First-principles data

compound & case & functional & remark & result \\
\hline
the gas-phase ion-pair formation e⁻ + Mo(iPrCp)H → MoH⁺ + iPrCp⁻ + e⁻ & - & PBE0-D3(BJ)//ωB97X-D3(BJ) & not checked against measurements; a ground state's spin is unsure & Eth (thermochemical, 0 K) 9.00 eV \\
non-crystalline Si3N4 with 4.3 surface NH2 and 4.3 surface NH per square nanometer & MoCl5 adsorbed on a full inhibitor layer of CF3C2H4SH (bound by CF3C2H4SH + NH2* → C3H4SF3* + NH3; 3.4 per nm²), 1.16 nm² cell & transition-state theory on r²SCAN+rVV10 & not checked against measurements; one patch of a glass that a learned potential made; the slab has a lower form; with estimated vibrations & Arrhenius parameter Ea of molecular desorption at 400 °C 0.52 eV; lg(A/s⁻¹) for desorption of the undissociated molecule, T = 400 °C 16.5; log10[k_des,mol (s⁻¹)] at 250 °C 11.5; log10[k_des,mol (s⁻¹)] at 400 °C 12.6 \\
clean Cu(111) & I atom (bonded to Hf, and to Cu of the surface; one of 2 alike) of intact adsorbed HfI4, coverage 1.14 per nm² & r²SCAN ΔSCF on r²SCAN+rVV10 geometries & not checked against measurements & ΔBE(I 3d5/2) vs. I bonded to Hf in HfI4(g) (adsorbate-free surface work function Φ added) -1.77 eV; I 3d5/2 CLS in the initial-state approximation, relative to I bonded to Hf in gas-phase HfI4, after addition of the adsorbate-free slab's work function 0.46 eV; I 3d5/2 BE shift due to final-state effects, referenced to I bound to Hf in HfI4 vapor (WF of the adsorbate-free surface added to the BE) -2.23 eV \\
Nb & V_{Nb}-mediated Ga_{Nb} diffusion, path: the lowest for long-range travel & RPBE & an unconfirmed saddle; the same calculation in PBEsol missed its lab check & lowest principal value of the migration dipole tensor, P_saddle − ⟨P_ground⟩ with the ground state averaged over its orientations (positive when it dilates the lattice) -0.4 eV; intermediate principal component of the activation elastic dipole, saddle point minus orientation-averaged ground state (positive if it expands the crystal) 3.5 eV; highest principal value of the activation elastic dipole tensor (saddle point minus orientation-averaged ground state, positive for expansion) 3.5 eV \\
H3PO4(aq) + InCl2(PH2)(H2O)(aq) → P(O)(OH)2(OInCl2(H2O))(aq) + PH3(aq) & undissociated molecules at 1 mol/L in pure water, no explicit solvent & ωB97M-V/SMD//B3LYP-D4 & checked against only a few measurements & ΔG_rxn at 25 °C -8.6 kJ mol⁻¹; reaction electronic energy -16.4 kJ mol⁻¹ \\
gallium zinc oxide (amorphous, 2 Ga per 1 Zn) & O atom (bonded to 2 Ga and 1 Zn; 3.89 Å from the defect) at an O vacancy holding one H (charge -1; as H on metal; the missing O was bonded to 3 Ga; nearest metals Ga at 1.4 Å, Ga at 1.6 Å, Ga at 2.2 Å, Ga at 3.4 Å and Zn at 3.4 Å) & LAK on r²SCAN geometries & such values missed their lab check; a learned potential made the glass; metals trap two of the electrons, and in HSE06 such forms are almost never as stable as charge +1 & NQCC C_Q for ¹⁷O 5.61 MHz \\
gas-phase dissociative attachment (e + Cd(OH)2 → OH + Cd(OH)⁻) & - & r²SCAN-D4//ωB97X-D3(BJ) & not checked against measurements & Eth (thermochemical, 0 K) 1.72 eV \\
amorphous In-Ga-Zn oxide (In:Ga:Zn = 2:3:1) & Ga atom (bonded to 4 O; 3.69 Å from the defect) at an O vacancy (charge +2; the missing O was bonded to 1 In and 2 Ga; nearest metals In at 2.2 Å, Ga at 2.2 Å, Ga at 2.3 Å, In at 3.4 Å and Zn at 3.4 Å) & LAK on r²SCAN geometries & such values missed their lab check; a learned potential made the glass & C_Q(⁷¹Ga) -26.8 MHz \\
clean Ru(0001) & surface Ru atom (bonded to 9 Ru, and to Cl and Nb of the adsorbate; 0.1 Å above the adsorbate-free surface's top heavy atom; one of 2 alike) beside intact adsorbed NbCl5, coverage 0.99 per nm² & RPBE ΔSCF on r²SCAN+rVV10 geometries & its lab check passed, but had no case like this & binding energy Eb of the ruthenium 3d5/2 level with respect to the Fermi energy after calibration to one experimental line 279.77 eV; Ru 3d5/2 chemical shift referenced to the substrate's own Ru 3d5/2 line -0.23 eV \\
gas-phase dissociative ionization e⁻ + GeMe3(OiPr) → GeMe2(OiPr) + CH3⁺ + 2 e⁻ & - & PBE0-D3(BJ)//ωB97X-D3(BJ) & not checked against measurements & Eth (thermochemical, 0 K) 13.29 eV \\
beta-Ga2O3 & nitrogen dopant on an oxygen site (NO), on the O site with 4 Ga neighbours at a mean 2.01 Å, net spin 1 μB at charge 0 and 0 μB at charge -1, in a metastable form at charge 0 & HISS & - & generalised configuration coordinate offset ΔQ between the 0 and -1 charge states 3.36 amu^½ Å; maximum atomic displacement between charge states 0 and -1 0.26 Å \\
silicon-rich hydrogenated amorphous silicon nitride (SiN:H) with 13% H (modelled as Si52N56H16) & reaction Si-H + HF → Si-F + H2 of one molecule with one Si-H bond, at one 1.48 Å bond picked as typical, with the attacked Si bonded to 1 H, 2 N and 1 Si, and the leaving H to 1 Si, at the transition state & r²SCAN+rVV10 & the glass is a bond-switching model & net atomic charge on the attacked Si (Bader) 1.89 e; atoms-in-molecules (AIM) net charge of the leaving hydrogen -0.54 e; Bader effective charge of the F atom originating from the molecule -0.77 e; QTAIM charge of the transferred H atom 0.46 e \\